Computed values

crystal	space group	system	functional	result
δ-Pd2Al3	-	As-on-Al substitution (11-fold site), 1/27 substitution	r2SCAN	a-axis length 4.226 angstrom; unit cell dimension c 5.156 angstrom; mean dopant–neighbour distance over the 11 closest atoms 2.839 angstrom; atomic volume change ΔΩ/Ω_0 0.307 %
La2Cu3AuAs4	C222, orthorhombic	-	r2SCAN	a-axis length 6.253 angstrom; length of lattice vector b 6.312 angstrom; unit cell dimension c 9.767 angstrom
Ra2GeO4	I4/mmm, tetragonal	-	HSE06	a-axis length 4.055 angstrom; unit cell dimension c 13.49 angstrom; D_calc 8.817 g/cm^3; average distance from each atom to its closest neighbor 2.167 angstrom; closest atom–atom distance 1.844 angstrom
ordered Cd0.6Zn0.4S0.6Te0.4	Cm, monoclinic	-	r2SCAN	a-axis length 7.296 angstrom; length of lattice vector b 4.211 angstrom; unit cell dimension c 17.49 angstrom